Simulation summary

r2SCAN+rVV10 predicts that Co$_{3}$VSe$_{4}$ [R3m] has a volume per atom of 20.2 Å3/atom. hybrid DFT (HSE06) predicts that Na$_{2}$LiSe$_{3}$ [P1] has a ΔE$_{f}$ of -0.93 eV atom⁻¹. hybrid DFT (HSE06) predicts that BaAg$_{2}$C$_{3}$S$_{2}$ [R$\bar{3}$m] has a theoretical band gap of 0.00 eV. r2SCAN+rVV10 predicts that HoS [Fm-3m] has a volumetric mass density of 8.05 g cm⁻³, an E$_{compound}$ − E$_{competing}$ phases of -50 meV per atom and a DOS at E$_{F}$ of 0.41 per eV per atom. r2SCAN+rVV10 predicts that LiGaBr$_{3}$ [P2$_{1}$/m] has a volumetric mass density of 3.97 g cm⁻³, an E$_{compound}$ − E$_{competing}$ phases of -19 meV per atom and a cohesion energy of 3.05 eV atom⁻¹. DFT (PBE) predicts that TaFe3B2 [P6/mmm] has a bulk elastic modulus of 278 GPa. r2SCAN+rVV10 predicts that RbKBe$_{2}$V$_{2}$O$_{8}$ [P$\bar{3}$m1] has a theoretical band gap of 3.62 eV. r2SCAN+rVV10 predicts that Cr(IO$_{3}$)$_{3}$ [P6$_{3}$] has a theoretical band gap of 2.51 eV. r2SCAN+U gives CoFeF$_{6}$ [P$\bar{1}$] a volume per atom of 14.7 Å3/atom. DFT (r2SCAN) predicts that the (110) surface of Zr3Al [Pm-3m] has a surface energy per unit area of 1.97 J/m^2. DFT (r2SCAN) predicts that YMg$_{2}$NbO$_{6}$ [R3] has a volumetric mass density of 4.67 g cm⁻³, an E$_{compound}$ − E$_{competing}$ phases of 79 meV per atom and a cohesion energy of 6.29 eV atom⁻¹. hybrid DFT (HSE06) gives PbHfCl$_{6}$ [Amm2] a theoretical band gap of 2.61 eV. HSE06 with spin-orbit coupling predicts that TeSe$_{2}$ [P$\bar{3}$m1] has a ΔE$_{g}$ (smallest vertical gap minus band gap, HSE06 with SOC) of 0.00 eV and a SOC-induced band gap narrowing (HSE06) of 0.19 eV. DFT (r2SCAN) predicts that La2CuRuO6 [P21/c] has a volume per atom of 12.4 Å3/atom. r2SCAN+rVV10 predicts that Ba$_{3}$H$_{4}$Cl [R3] has a volumetric mass density of 4.08 g cm⁻³, a cohesion energy of 3.24 eV atom⁻¹ and a DOS at E$_{F}$ of 0.187 per eV per atom. DFT (r2SCAN) gives NbCo$_{2}$Si$_{2}$ [I4/mmm] a magnetization M of 0.00 Bohr magnetons per atom. r2SCAN+rVV10 gives Cu(OH)F [Pc] a volumetric mass density of 4.63 g cm⁻³ and a cohesion energy of 3.86 eV atom⁻¹. DFT (r2SCAN) gives Sr4CaGaSi2 [I4/mcm] a volumetric mass density of 3.29 g cm⁻³, a cohesion energy of 3.15 eV atom⁻¹ and a DOS at E$_{F}$ of 0.196 per eV per atom. DFT (PBE) gives ZnHfN$_{2}$ [P3m1] a magnetization M of 0.00 Bohr magnetons per atom. DFT (r2SCAN) gives VSiC$_{2}$ [R$\bar{3}$m] a shear modulus of elasticity of 212 GPa and a Young's modulus E of 506 GPa. the RPA on the volume (on PBEsol's orbitals) predicts that CsIn$_{5}$Te$_{8}$ [I$\bar{4}$m2] has an equilibrium volume V$_{0}$ within the random phase approximation (RPA) of 37.77 Å3/atom. hybrid DFT (HSE06) predicts that KTcO(PO4) [C2/c] has a theoretical direct band gap of 2.50 eV and a volumetric mass density of 4.12 g cm⁻³. hybrid DFT (HSE06) predicts that KLiPt [P6$_{3}$/mmc] has a theoretical direct band gap of 1.08 eV. DFT (r2SCAN) gives ScFeRhGe [F$\bar{4}$3m] a largest site-resolved magnetic moment of 2.39 μB, a magnetic polarization J of 0.00 T, an absolute spin polarisation at the Fermi level of 0.0 % and an energy advantage of parallel spin alignment over the best alternative arrangement of -57 meV per magnetic atom. DFT (r2SCAN) predicts that La$_{2}$V$_{3}$O$_{9}$ [P4/mmm] has a magnetization M of 0.05 Bohr magnetons per atom. r2SCAN+U+rVV10 predicts that K$_{3}$VO$_{3}$(OH) [P2$_{1}$/m] (remark: the magnetic order is undecided) has a largest site-resolved magnetic moment of 0.75 μB, a magnetic polarization J of 0.09 T and an energy advantage of parallel spin alignment over the best alternative arrangement of 0.0 meV per magnetic atom. r2SCAN+U+rVV10 predicts that RbFeI4 [P-1] has a largest site-resolved magnetic moment of 3.59 μB, a magnetic polarization J of 0.00 T and an energy advantage of parallel spin alignment over the best alternative arrangement of -15.8 meV per magnetic atom. DFT (r2SCAN) gives KXeTeF$_{7}$ [Cmcm] a ΔE$_{f}$ of -2.11 eV atom⁻¹. DFT (PBE) predicts that Ta$_{3}$Ir$_{15}$B$_{2}$ [Cm] has a magnetization M of 0.00 Bohr magnetons per atom. DFT (r2SCAN) gives Li2Ga7 [R3m] a ΔE$_{f}$ of -0.23 eV atom⁻¹. PET-OMATPES, in a cluster expansion on structures that the potential relaxed and DFT didn't predicts that MnCu$_{2}$Zn [Fm$\bar{3}$m] (pair: Mn Zn) has a disordering temperature from a cluster expansion fitted to a machine-learning potential of 1360 K, a temperature of complete disorder from a cluster expansion fitted to a machine-learned potential of 1490 K, an anti-site defect concentration at T = 1000 K (MLIP-trained CE) of 5.3 % and an ordering energy ΔE$_{ord}$ (CE trained on ML potential energies) of 36 meV per atom. DFT (r2SCAN) gives TiVO$_{4}$ [Cm] a volume per atom of 11.6 Å3/atom.